Simulation summary

We ran r2SCAN on a Zn atom (bonded to 5 O and 1 H; to 6 O without the defect; 2.02 Å from the defect) at an O vacancy holding one H (charge -1; as H on metal; the missing O was bonded to 1 In, 2 Ga and 1 Zn; nearest metals Ga at 2.0 Å, Zn at 2.0 Å, Ga at 2.2 Å, In at 2.4 Å and Zn at 3.3 Å) in am-InGaZnO4 (remark: not checked against measurements; a learned potential made the glass; it may ionize in a larger cell; metals trap two of the electrons, and in HSE06 such forms are almost never as stable as charge +1; without the cell's charged background, about 0.2 eV higher per unit of positive charge; with the core hole its sign may differ) and found that its initial-state Zn 1s binding-energy shift (relative to its element's mean in the defect-free film) is -0.20 eV and its initial-state Zn 1s binding-energy shift (relative to the same atom without the defect) is 0.36 eV.